DFT results

Calculations on a Ga-vacancy complex in germanium (global-minimum configuration found for each charge state) with r²SCAN (remark: the spin is unsure) yield a (1-/2-) charge transition level above the VBM of 0.29 eV, a linear pressure coefficient of ε(-1/-2) − E<sub>VBM</sub> of -3 meV/GPa and a pressure derivative of the (-1/-2) level depth below the conduction-band minimum of 50 meV/GPa.